Calculated properties

With MACE-MPA-0 (machine-learned potential), we obtain for Hf at the Zr position (Hf<sub>Zr</sub>) (site 2 of 2) in Zr<sub>3</sub>V<sub>2</sub>C<sub>5</sub> (R-3m) (1/12 substitution) an energy of substitution of -0.39 eV.